Formula, Space group, Case, Functional, Result, measured
TiNa2GeO5, "Ima2, orthorhombic", -, DFT-r2SCAN, ε(0) 16.1, -
ordered Rb0.5Li0.5CuBr2, "I222, orthorhombic", -, DD-r²SCANH with spin-orbit coupling, calculated band-gap energy 4.79 eV, -
CuSiSe2I, "Pmn21, orthorhombic", -, r²SCAN+D4, formation energy per atom -0.36 eV atom⁻¹, -
CaLi2GeO4, "I-42m, tetragonal", gap: G0W0, "the Bethe-Salpeter equation (on r²SCAN's bands, from G0W0's gap)", calculated first bright exciton energy (based on the G0W0 gap) 6.78 eV, -
Pd2LaSi2, "I4/mmm, tetragonal", -, DFT-r2SCAN, formation energy per atom -0.96 eV atom⁻¹, -
Y3Te4, Pm-3m, -, DFT-PBEsol, ω_ln 12.8 meV; λ⟨ω²⟩ 60 meV², -
As4S4, "I-42m, tetragonal", -, r²SCAN+D4, D_calc 3.33 g/cm³; E_hull (compound itself excluded from the hull) 27 meV/atom, "As4S4 (realgar, P21/c): density = 3.56 g/cm³ (specific gravity)"
Sr4As2O, "I4/mmm, tetragonal", -, DFT-r2SCAN, D_calc 4.46 g/cm³; E_hull (compound itself excluded from the hull) -41 meV/atom; E_coh 4.10 eV atom⁻¹, -